Relaxed structures from a DFT study of an adatom of Au on free-standing monolayer MoSi2N4

They can include metastable forms and reference structures, such as a clean host or a free molecule. Learned potentials proposed many of the starting structures, and made any amorphous part.

A slab (AuMo36N144Si72, charge +1), relaxed in HSE06:
253
Lattice="17.2989 0 0 -8.6494 14.9813 0 0 0 23" pbc="T T F"
N 1.442 0.832 6.979
N 4.325 0.833 6.983
N 7.208 0.833 6.983
N 10.091 0.833 6.983
N 12.973 0.832 6.979
N 15.857 0.832 6.978
N 0.001 3.33 6.979
N 2.884 3.329 6.982
N 5.766 3.329 6.983
N 8.649 3.329 6.983
N 11.532 3.329 6.982
N 14.415 3.33 6.979
N -1.442 5.827 6.981
N 1.442 5.826 6.983
N 4.325 5.826 6.983
N 7.208 5.826 6.983
N 10.091 5.826 6.983
N 12.974 5.826 6.983
N -2.883 8.323 6.982
N 0 8.323 6.982
N 2.883 8.323 6.983
N 5.766 8.323 6.983
N 8.649 8.323 6.983
N 11.532 8.323 6.983
N -4.325 10.82 6.982
N -1.442 10.82 6.982
N 1.442 10.82 6.982
N 4.325 10.819 6.983
N 7.208 10.819 6.982
N 10.091 10.819 6.983
N -5.765 13.316 6.98
N -2.883 13.317 6.982
N 0 13.317 6.982
N 2.882 13.316 6.98
N 5.766 13.316 6.979
N 8.65 13.316 6.979
Si 0.001 1.665 7.464
Si 2.884 1.665 7.47
Si 5.767 1.665 7.472
Si 8.649 1.665 7.472
Si 11.532 1.665 7.47
Si 14.415 1.665 7.464
Si -1.442 4.163 7.466
Si 1.442 4.162 7.47
Si 4.325 4.162 7.472
Si 7.208 4.162 7.473
Si 10.09 4.162 7.472
Si 12.973 4.162 7.47
Si -2.883 6.659 7.471
Si 0 6.659 7.471
Si 2.884 6.659 7.472
Si 5.767 6.658 7.473
Si 8.649 6.658 7.473
Si 11.532 6.659 7.473
Si -4.325 9.155 7.472
Si -1.442 9.156 7.472
Si 1.442 9.155 7.472
Si 4.325 9.155 7.472
Si 7.208 9.154 7.472
Si 10.091 9.155 7.472
Si -5.766 11.651 7.471
Si -2.883 11.652 7.471
Si 0 11.652 7.471
Si 2.883 11.651 7.471
Si 5.766 11.651 7.47
Si 8.65 11.651 7.47
Si -7.207 14.148 7.466
Si -4.324 14.149 7.471
Si -1.442 14.149 7.472
Si 1.441 14.149 7.471
Si 4.324 14.148 7.466
Si 7.208 14.148 7.464
N 0.002 1.666 9.204
N 2.883 1.666 9.209
N 5.766 1.665 9.211
N 8.65 1.665 9.211
N 11.533 1.666 9.21
N 14.414 1.666 9.204
N -1.442 4.163 9.205
N 1.443 4.16 9.21
N 4.325 4.162 9.211
N 7.208 4.162 9.211
N 10.091 4.162 9.211
N 12.973 4.16 9.21
N -2.884 6.658 9.209
N 0 6.658 9.209
N 2.884 6.658 9.211
N 5.767 6.658 9.211
N 8.649 6.658 9.211
N 11.532 6.658 9.211
N -4.325 9.155 9.21
N -1.442 9.155 9.21
N 1.442 9.155 9.21
N 4.326 9.155 9.211
N 7.208 9.155 9.211
N 10.09 9.155 9.211
N -5.767 11.652 9.209
N -2.883 11.652 9.209
N 0 11.652 9.209
N 2.884 11.652 9.209
N 5.768 11.652 9.209
N 8.648 11.652 9.209
N -7.207 14.148 9.205
N -4.325 14.149 9.209
N -1.442 14.15 9.21
N 1.442 14.149 9.209
N 4.324 14.148 9.205
N 7.208 14.147 9.204
Mo 0.002 -0.001 10.43
Mo 2.884 0 10.438
Mo 5.767 0 10.44
Mo 8.649 0 10.44
Mo 11.532 0 10.438
Mo 14.414 -0.001 10.43
Mo -1.442 2.499 10.43
Mo 1.442 2.497 10.44
Mo 4.325 2.497 10.441
Mo 7.208 2.497 10.441
Mo 10.091 2.497 10.441
Mo 12.973 2.497 10.44
Mo -2.884 4.994 10.438
Mo 0 4.994 10.438
Mo 2.884 4.994 10.441
Mo 5.766 4.994 10.442
Mo 8.649 4.994 10.442
Mo 11.532 4.994 10.441
Mo -4.325 7.491 10.44
Mo -1.442 7.491 10.44
Mo 1.442 7.491 10.44
Mo 4.325 7.491 10.441
Mo 7.208 7.491 10.442
Mo 10.091 7.491 10.441
Mo -5.766 9.987 10.44
Mo -2.883 9.988 10.44
Mo 0 9.988 10.44
Mo 2.883 9.987 10.44
Mo 5.766 9.987 10.441
Mo 8.649 9.987 10.441
Mo -7.208 12.484 10.438
Mo -4.325 12.484 10.44
Mo -1.442 12.484 10.44
Mo 1.441 12.484 10.44
Mo 4.324 12.484 10.438
Mo 7.208 12.484 10.44
N -0.017 1.655 11.668
N 2.881 1.663 11.672
N 5.766 1.664 11.672
N 8.65 1.664 11.672
N 11.534 1.663 11.672
N 14.433 1.655 11.668
N -1.442 4.158 11.667
N 1.439 4.161 11.672
N 4.324 4.161 11.673
N 7.208 4.161 11.673
N 10.092 4.161 11.673
N 12.976 4.161 11.672
N -2.883 6.657 11.671
N 0 6.657 11.671
N 2.883 6.658 11.672
N 5.766 6.658 11.673
N 8.65 6.658 11.673
N 11.533 6.658 11.672
N -4.325 9.155 11.671
N -1.442 9.155 11.671
N 1.442 9.155 11.671
N 4.325 9.156 11.672
N 7.208 9.156 11.673
N 10.091 9.156 11.672
N -5.767 11.653 11.671
N -2.883 11.652 11.671
N 0 11.652 11.671
N 2.884 11.653 11.671
N 5.766 11.654 11.672
N 8.65 11.654 11.672
N -4.326 14.149 11.671
N -1.442 14.149 11.671
N 1.443 14.149 11.671
N -7.211 14.151 11.666
N 4.327 14.151 11.667
N 7.208 14.169 11.668
Si 0.048 1.693 13.373
Si 2.897 1.668 13.404
Si 5.77 1.666 13.407
Si 8.646 1.666 13.407
Si 11.518 1.668 13.404
Si 14.368 1.693 13.374
Si -1.442 4.172 13.394
Si 1.452 4.173 13.404
Si 4.329 4.164 13.407
Si 7.208 4.162 13.408
Si 10.087 4.164 13.407
Si 12.964 4.173 13.404
Si -2.884 6.663 13.404
Si 0.001 6.663 13.404
Si 2.886 6.661 13.407
Si 5.767 6.658 13.408
Si 8.649 6.658 13.408
Si 11.53 6.661 13.407
Si -4.324 9.156 13.406
Si -1.442 9.157 13.405
Si 1.441 9.156 13.406
Si 4.324 9.152 13.407
Si 7.208 9.15 13.407
Si 10.092 9.152 13.407
Si -5.763 11.649 13.404
Si 2.88 11.649 13.404
Si 5.762 11.638 13.404
Si 8.654 11.638 13.404
Si -2.882 11.652 13.405
Si -0.001 11.652 13.405
Si -7.199 14.144 13.393
Si -4.321 14.148 13.404
Si -1.442 14.149 13.406
Si 1.438 14.148 13.404
Si 4.316 14.144 13.394
Si 7.208 14.094 13.373
N 1.444 0.832 13.904
N 4.327 0.831 13.903
N 7.208 0.832 13.902
N 10.088 0.831 13.903
N 12.972 0.832 13.904
N 15.857 0.833 13.94
N 0.001 3.332 13.904
N 2.884 3.33 13.904
N 5.767 3.329 13.903
N 8.649 3.329 13.903
N 11.532 3.33 13.904
N 14.415 3.332 13.904
N -1.442 5.826 13.901
N 1.442 5.829 13.904
N 4.325 5.827 13.903
N 7.208 5.826 13.903
N 10.091 5.827 13.903
N 12.974 5.829 13.904
N -2.883 8.323 13.901
N 0 8.323 13.901
N 2.882 8.323 13.902
N 5.766 8.323 13.903
N 8.65 8.323 13.903
N 11.533 8.323 13.902
N -4.324 10.82 13.901
N -1.442 10.82 13.901
N 1.441 10.82 13.901
N 4.322 10.818 13.903
N 7.208 10.819 13.904
N 10.093 10.818 13.903
N -5.767 13.317 13.9
N -2.883 13.316 13.901
N 0 13.316 13.901
N 2.884 13.317 13.9
N 5.765 13.315 13.904
N 8.651 13.315 13.904
Au 15.861 0.837 16.022

A slab (AuMo36N144Si72, net moment 1 μB), relaxed in HSE06:
253
Lattice="17.2989 0 0 -8.6494 14.9813 0 0 0 23" pbc="T T F"
N 1.441 0.832 6.601
N 4.324 0.833 6.603
N 7.208 0.833 6.602
N 10.092 0.833 6.603
N 12.975 0.832 6.601
N 15.857 0.839 6.578
N 0 3.331 6.599
N 2.883 3.328 6.603
N 5.766 3.329 6.602
N 8.649 3.329 6.602
N 11.533 3.328 6.603
N 14.415 3.331 6.599
N -1.442 5.827 6.598
N 1.442 5.826 6.601
N 4.325 5.826 6.602
N 7.208 5.826 6.602
N 10.09 5.826 6.602
N 12.974 5.826 6.601
N -2.883 8.323 6.598
N 0 8.323 6.598
N 2.883 8.323 6.601
N 5.767 8.324 6.603
N 8.649 8.324 6.603
N 11.532 8.323 6.601
N -4.324 10.819 6.598
N -1.442 10.82 6.598
N 1.44 10.819 6.598
N 4.323 10.818 6.599
N 7.208 10.821 6.601
N 10.093 10.818 6.599
N -5.764 13.316 6.599
N -2.883 13.317 6.601
N 0 13.317 6.601
N 2.881 13.316 6.599
N 5.76 13.313 6.578
N 8.655 13.313 6.578
Si -0.002 1.666 7.094
Si 2.881 1.664 7.1
Si 5.766 1.665 7.099
Si 8.65 1.665 7.099
Si 11.534 1.664 7.1
Si 14.418 1.666 7.094
Si -1.442 4.163 7.095
Si 1.441 4.162 7.098
Si 4.325 4.161 7.099
Si 7.208 4.162 7.099
Si 10.091 4.161 7.099
Si 12.974 4.162 7.098
Si -2.883 6.659 7.096
Si 0 6.659 7.096
Si 2.883 6.658 7.098
Si 5.767 6.659 7.099
Si 8.649 6.659 7.099
Si 11.532 6.658 7.098
Si -4.324 9.155 7.096
Si -1.442 9.155 7.095
Si 1.441 9.155 7.096
Si 4.324 9.155 7.098
Si 7.208 9.157 7.1
Si 10.091 9.155 7.098
Si -5.765 11.651 7.095
Si -2.883 11.652 7.096
Si 0 11.652 7.096
Si 2.882 11.651 7.095
Si 5.764 11.653 7.094
Si 8.651 11.653 7.094
Si -7.208 14.147 7.094
Si -4.325 14.149 7.098
Si -1.442 14.149 7.098
Si 1.441 14.149 7.098
Si 4.325 14.147 7.094
Si 7.208 14.149 7.054
N -0.005 1.672 8.829
N 2.879 1.662 8.835
N 5.765 1.665 8.833
N 8.651 1.665 8.833
N 11.537 1.662 8.835
N 14.42 1.672 8.829
N -1.442 4.166 8.83
N 1.441 4.161 8.833
N 4.324 4.16 8.833
N 7.208 4.162 8.833
N 10.091 4.16 8.833
N 12.975 4.161 8.833
N -2.883 6.66 8.83
N 0 6.66 8.83
N 2.883 6.658 8.832
N 5.767 6.659 8.833
N 8.649 6.659 8.833
N 11.532 6.658 8.832
N -4.323 9.154 8.83
N -1.442 9.155 8.83
N 1.44 9.154 8.83
N 4.324 9.156 8.833
N 7.208 9.16 8.835
N 10.091 9.156 8.833
N -5.762 11.65 8.829
N 2.879 11.65 8.83
N -2.882 11.651 8.83
N -0.002 11.651 8.83
N 5.758 11.653 8.829
N 8.658 11.653 8.829
N -7.204 14.141 8.829
N -4.325 14.149 8.833
N -1.442 14.149 8.832
N 1.442 14.149 8.833
N 4.321 14.141 8.829
N 7.208 14.149 8.779
Mo 7.208 12.505 10.048
Mo 5.784 14.971 10.049
Mo 8.631 14.971 10.049
Mo 5.766 0 10.062
Mo 8.649 0 10.062
Mo -1.442 2.504 10.06
Mo 1.435 2.498 10.063
Mo 4.321 2.495 10.064
Mo 7.208 2.497 10.064
Mo 10.094 2.495 10.064
Mo 12.98 2.498 10.063
Mo -2.883 4.997 10.061
Mo 0 4.997 10.061
Mo 2.883 4.994 10.062
Mo 5.766 4.994 10.064
Mo 8.65 4.994 10.064
Mo 11.533 4.994 10.062
Mo -4.324 7.491 10.061
Mo -1.442 7.492 10.061
Mo 1.441 7.491 10.062
Mo 4.324 7.491 10.062
Mo 7.208 7.495 10.064
Mo 10.091 7.491 10.062
Mo -5.764 9.986 10.061
Mo -2.882 9.987 10.061
Mo -0.001 9.987 10.061
Mo 2.881 9.986 10.061
Mo 5.763 9.992 10.063
Mo 8.653 9.992 10.063
Mo -7.202 12.481 10.06
Mo -4.322 12.483 10.061
Mo -1.442 12.484 10.061
Mo 1.439 12.483 10.061
Mo 4.319 12.481 10.06
Mo -5.769 14.976 10.063
Mo 2.885 14.976 10.063
N 7.208 14.149 11.16
N -0.015 1.66 11.291
N 2.876 1.661 11.293
N 5.765 1.664 11.294
N 8.651 1.664 11.294
N 11.539 1.661 11.293
N 14.43 1.66 11.291
N -1.442 4.166 11.289
N 1.44 4.163 11.29
N 4.323 4.161 11.294
N 7.208 4.162 11.294
N 10.092 4.161 11.294
N 12.975 4.163 11.29
N -2.883 6.66 11.292
N 0 6.66 11.292
N 2.883 6.659 11.292
N 5.766 6.66 11.294
N 8.649 6.66 11.294
N 11.533 6.658 11.292
N -4.324 9.155 11.292
N -1.442 9.155 11.292
N 1.44 9.155 11.292
N 4.323 9.156 11.29
N 7.208 9.163 11.293
N 10.092 9.156 11.29
N -5.762 11.65 11.289
N 2.879 11.65 11.289
N -2.882 11.651 11.292
N -0.001 11.651 11.292
N 5.763 11.667 11.291
N 8.653 11.667 11.291
N -7.219 14.139 11.291
N -4.324 14.148 11.29
N -1.442 14.149 11.292
N 1.441 14.148 11.29
N 4.336 14.139 11.291
Si -0.016 1.639 13.027
Si 14.431 1.639 13.027
Si 2.876 1.661 13.029
Si 5.764 1.664 13.028
Si 8.651 1.664 13.028
Si 11.54 1.66 13.029
Si -1.442 4.155 13.026
Si 1.437 4.156 13.025
Si 4.323 4.16 13.028
Si 7.208 4.162 13.029
Si 10.093 4.16 13.028
Si 12.979 4.156 13.025
Si -2.883 6.656 13.027
Si 0 6.656 13.027
Si 2.883 6.659 13.027
Si 5.766 6.661 13.028
Si 8.649 6.661 13.028
Si 11.533 6.659 13.027
Si -4.326 9.157 13.027
Si -1.442 9.155 13.027
Si 1.443 9.157 13.027
Si 4.327 9.162 13.025
Si 7.208 9.164 13.029
Si 10.088 9.162 13.025
Si -5.772 11.656 13.026
Si -2.885 11.653 13.027
Si 0.002 11.653 13.027
Si 2.889 11.656 13.026
Si 5.78 11.678 13.027
Si 8.635 11.678 13.027
Si -7.238 14.148 13.027
Si -4.332 14.148 13.025
Si -1.442 14.149 13.027
Si 1.449 14.148 13.025
Si 4.354 14.148 13.027
N 1.434 0.828 13.526
N 4.321 0.832 13.523
N 7.208 0.832 13.524
N 10.094 0.832 13.523
N 12.981 0.828 13.526
N -0.002 3.319 13.513
N 2.881 3.327 13.523
N 5.765 3.329 13.525
N 8.65 3.329 13.525
N 11.535 3.327 13.523
N 14.417 3.319 13.513
N -1.442 5.822 13.522
N 1.441 5.823 13.522
N 4.325 5.826 13.524
N 7.208 5.827 13.525
N 10.091 5.826 13.524
N 12.974 5.823 13.522
N -2.884 8.323 13.523
N 0.001 8.323 13.523
N 2.885 8.325 13.522
N 5.767 8.326 13.523
N 8.648 8.326 13.523
N 11.53 8.325 13.522
N -4.328 10.822 13.522
N -1.442 10.821 13.523
N 1.445 10.822 13.522
N 4.333 10.826 13.512
N 7.208 10.828 13.525
N 10.083 10.826 13.512
N -5.776 13.321 13.512
N -2.886 13.318 13.522
N 0.003 13.318 13.522
N 2.893 13.321 13.512
N 15.857 0.835 13.588
N 5.764 13.315 13.587
N 8.652 13.315 13.587
Si 7.208 14.149 14.149
Au 7.206 14.144 16.422

A slab (AuMo36N144Si72, net moment 1 μB), relaxed in HSE06:
253
Lattice="17.2989 0 0 -8.6494 14.9813 0 0 0 23" pbc="T T F"
N 1.441 0.832 6.731
N 4.325 0.832 6.73
N 7.208 0.832 6.73
N 10.091 0.832 6.73
N 12.974 0.832 6.731
N 15.857 0.832 6.731
N 0 3.329 6.731
N 2.883 3.329 6.73
N 5.766 3.329 6.73
N 8.649 3.329 6.73
N 11.533 3.329 6.73
N 14.416 3.329 6.731
N -1.442 5.826 6.73
N 1.442 5.826 6.73
N 4.325 5.826 6.73
N 7.208 5.826 6.729
N 10.091 5.826 6.73
N 12.974 5.826 6.73
N -2.883 8.323 6.73
N 0 8.323 6.73
N 2.883 8.323 6.73
N 5.766 8.323 6.73
N 8.649 8.323 6.73
N 11.533 8.323 6.73
N -4.325 10.82 6.73
N -1.442 10.82 6.73
N 1.442 10.82 6.73
N 4.325 10.82 6.73
N 7.208 10.82 6.73
N 10.091 10.82 6.73
N -5.766 13.317 6.73
N -2.883 13.317 6.73
N 0 13.317 6.73
N 2.883 13.317 6.73
N 5.766 13.317 6.731
N 8.649 13.317 6.731
Si 0 1.665 7.228
Si 2.883 1.665 7.227
Si 5.766 1.665 7.227
Si 8.649 1.665 7.227
Si 11.533 1.665 7.227
Si 14.416 1.665 7.228
Si -1.442 4.161 7.227
Si 1.442 4.161 7.227
Si 4.325 4.161 7.227
Si 7.208 4.161 7.226
Si 10.091 4.161 7.227
Si 12.974 4.161 7.227
Si -2.883 6.658 7.227
Si 0 6.658 7.227
Si 2.883 6.658 7.227
Si 5.766 6.658 7.226
Si 8.649 6.658 7.226
Si 11.533 6.658 7.227
Si -4.325 9.155 7.227
Si -1.442 9.155 7.227
Si 1.442 9.155 7.227
Si 4.325 9.155 7.227
Si 7.208 9.155 7.227
Si 10.091 9.155 7.227
Si -5.766 11.652 7.227
Si -2.883 11.652 7.227
Si 0 11.652 7.227
Si 2.883 11.652 7.227
Si 5.766 11.652 7.227
Si 8.649 11.652 7.227
Si -7.208 14.149 7.227
Si -4.325 14.149 7.227
Si -1.442 14.149 7.227
Si 1.442 14.149 7.227
Si 4.325 14.149 7.227
Si 7.208 14.149 7.228
N 0 1.665 8.963
N 2.883 1.665 8.962
N 5.766 1.665 8.961
N 8.65 1.665 8.961
N 11.533 1.665 8.962
N 14.416 1.665 8.963
N -1.442 4.161 8.962
N 1.442 4.161 8.962
N 4.325 4.161 8.961
N 7.208 4.161 8.961
N 10.091 4.161 8.961
N 12.974 4.161 8.962
N -2.883 6.658 8.961
N 0 6.658 8.961
N 2.883 6.658 8.961
N 5.766 6.658 8.961
N 8.649 6.658 8.961
N 11.533 6.658 8.961
N -4.325 9.155 8.961
N -1.442 9.155 8.961
N 1.442 9.155 8.961
N 4.325 9.155 8.961
N 7.208 9.155 8.961
N 10.091 9.155 8.961
N -5.766 11.652 8.961
N -2.883 11.652 8.961
N 0 11.652 8.961
N 2.883 11.652 8.961
N 5.767 11.652 8.962
N 8.649 11.652 8.962
N -7.208 14.149 8.962
N -4.325 14.149 8.961
N -1.442 14.149 8.961
N 1.442 14.149 8.961
N 4.325 14.149 8.962
N 7.208 14.149 8.963
Mo 0 0 10.193
Mo 2.883 0 10.192
Mo 5.766 0 10.192
Mo 8.649 0 10.192
Mo 11.532 0 10.192
Mo 14.416 0 10.193
Mo -1.442 2.497 10.193
Mo 1.442 2.497 10.193
Mo 4.325 2.497 10.192
Mo 7.208 2.497 10.192
Mo 10.091 2.497 10.192
Mo 12.974 2.497 10.193
Mo -2.883 4.994 10.192
Mo 0 4.994 10.192
Mo 2.883 4.994 10.192
Mo 5.766 4.994 10.192
Mo 8.649 4.994 10.192
Mo 11.532 4.994 10.192
Mo -4.325 7.491 10.192
Mo -1.442 7.491 10.192
Mo 1.442 7.491 10.192
Mo 4.325 7.491 10.192
Mo 7.208 7.491 10.192
Mo 10.091 7.491 10.192
Mo -5.766 9.987 10.192
Mo -2.883 9.987 10.192
Mo 0 9.987 10.192
Mo 2.883 9.987 10.192
Mo 5.766 9.987 10.192
Mo 8.649 9.987 10.192
Mo -7.208 12.484 10.192
Mo -4.325 12.484 10.192
Mo -1.442 12.484 10.192
Mo 1.442 12.484 10.192
Mo 4.325 12.484 10.192
Mo 7.208 12.484 10.193
N -0.003 1.663 11.426
N 2.884 1.665 11.423
N 5.766 1.665 11.423
N 8.649 1.665 11.423
N 11.532 1.665 11.423
N 14.418 1.663 11.426
N -1.442 4.162 11.423
N 1.442 4.162 11.423
N 4.325 4.162 11.423
N 7.208 4.162 11.423
N 10.091 4.162 11.423
N 12.974 4.162 11.423
N -2.883 6.658 11.423
N 0 6.658 11.423
N 2.883 6.658 11.423
N 5.766 6.658 11.423
N 8.649 6.658 11.423
N 11.532 6.658 11.423
N -4.325 9.155 11.423
N -1.442 9.155 11.423
N 1.442 9.155 11.423
N 4.325 9.155 11.423
N 7.208 9.155 11.423
N 10.091 9.155 11.423
N -5.766 11.652 11.423
N -2.883 11.652 11.423
N 0 11.652 11.423
N 2.883 11.652 11.423
N 5.766 11.651 11.423
N 8.65 11.651 11.423
N -7.207 14.149 11.423
N -4.325 14.149 11.423
N -1.442 14.149 11.423
N 1.441 14.149 11.423
N 4.324 14.149 11.423
N 7.208 14.152 11.426
Si 0.01 1.67 13.158
Si 2.886 1.665 13.158
Si 5.767 1.665 13.157
Si 8.649 1.665 13.157
Si 11.53 1.665 13.158
Si 14.406 1.671 13.158
Si -1.442 4.163 13.158
Si 1.444 4.164 13.158
Si 4.325 4.162 13.157
Si 7.208 4.162 13.157
Si 10.09 4.162 13.157
Si 12.972 4.164 13.158
Si -2.883 6.659 13.158
Si 0 6.659 13.158
Si 2.884 6.659 13.157
Si 5.766 6.658 13.157
Si 8.649 6.658 13.157
Si 11.532 6.659 13.157
Si -4.325 9.155 13.158
Si -1.442 9.155 13.158
Si 1.441 9.155 13.157
Si 4.325 9.155 13.157
Si 7.208 9.154 13.157
Si 10.091 9.155 13.157
Si 5.765 11.649 13.158
Si 8.65 11.649 13.158
Si -5.766 11.652 13.158
Si -2.883 11.652 13.158
Si 0 11.652 13.158
Si 2.883 11.652 13.158
Si -7.206 14.148 13.158
Si -4.324 14.149 13.158
Si -1.442 14.149 13.157
Si 1.441 14.149 13.158
Si 4.323 14.148 13.158
Si 7.208 14.137 13.158
N 1.444 0.832 13.653
N 4.326 0.832 13.654
N 7.208 0.832 13.654
N 10.09 0.832 13.654
N 12.972 0.832 13.653
N 15.857 0.832 13.659
N 0.001 3.332 13.653
N 2.884 3.33 13.654
N 5.767 3.329 13.654
N 8.649 3.329 13.654
N 11.532 3.33 13.654
N 14.415 3.332 13.653
N -1.442 5.827 13.654
N 1.442 5.827 13.654
N 4.325 5.826 13.654
N 7.208 5.826 13.654
N 10.091 5.826 13.654
N 12.974 5.827 13.654
N -2.883 8.323 13.654
N 0 8.323 13.654
N 2.883 8.323 13.654
N 5.766 8.323 13.654
N 8.65 8.323 13.654
N 11.533 8.323 13.654
N -4.324 10.82 13.654
N -1.442 10.82 13.654
N 1.441 10.82 13.654
N 4.324 10.819 13.654
N 7.208 10.819 13.654
N 10.092 10.819 13.654
N -5.766 13.316 13.654
N -2.883 13.316 13.654
N 0 13.316 13.654
N 2.882 13.316 13.654
N 5.765 13.315 13.653
N 8.651 13.315 13.653
Au 15.859 0.844 16.271
